Task: estimate the r2SCAN+rVV10 result for an orthorhombic Nb2Pt3S8(110) slab (Pbam, #55).
Answer: surface energy 0.39 J/m²

Q: What does r2SCAN+rVV10 give for a monoclinic Rb2HgI2Cl2(001) slab (P21/m, #11)?
A: The surface energy is 0.23 J/m².

Q: What does r²SCAN give for an orthorhombic Mg2CdS3(010) slab (Fdd2, #43)?
A: The surface energy is 0.58 J/m².

Q: What does r²SCAN give for a cubic Hf6Zn6N(110) slab (Fd-3m, #227)?
A: The surface energy is 1.97 J/m².

Task: estimate the r²SCAN result for a tetragonal ordered Sn0.025Ge0.625Si0.35(110) slab (P-4, #81).
Answer: surface energy 1.28 J/m²

Task: estimate the r2SCAN+rVV10 result for the (001) surface of tetragonal BaO2 (I4/mmm).
Answer: surface energy 0.49 J/m²

Q: What does r²SCAN give for a triclinic NaMoSeS(01-1) slab (P-1, #2) (remark: may be polar)?
A: The surface energy is 0.59 J/m².

Q: What does r2SCAN+rVV10 give for an orthorhombic LiBi3O8(010) slab (Immm, #71)?
A: The surface energy is 0.65 J/m².